crystal, symmetry, method, result
C2 In1 N4 Tl1, "I-42d, No. 122", HSE06 hybrid DFT, calculated smallest direct gap 4.08 eV
NaAg3Se2, C2/m, r2SCAN meta-GGA, D_calc 6.18 g/cm³; ΔE vs. competing phases 26 meV per atom; energy of cohesion 2.88 eV atom⁻¹
LaRh2Te2, P4/nmm, r2SCAN meta-GGA, D_calc 8.95 g/cm³; ΔE vs. competing phases 126 meV per atom; energy of cohesion 4.76 eV atom⁻¹; DOS at EF 0.41 per eV per atom
barium hexafluorophosphate, "P-42_1m, No. 113", DD-r2SCANH with spin-orbit coupling, calculated band gap 15.0 eV
OsPdPt7Pb, I4/mmm, r2SCAN meta-GGA, formation energy 0.0 eV atom⁻¹
Ag3 S4 Ta1, "P-43n, No. 218", HSE06 hybrid DFT, calculated band gap 1.6 eV
Mn3GeO6, R3, DFT (PBE), D_calc 5.30 g/cm³; ΔE vs. competing phases 32 meV per atom; energy of cohesion 4.99 eV atom⁻¹
Ga1 Sn3 Zr5, "P6_3/mcm, No. 193", r2SCAN meta-GGA, −ΔE_rxn for H2 uptake 0.69 eV per molecule; first-step gravimetric H2 capacity 0.69 %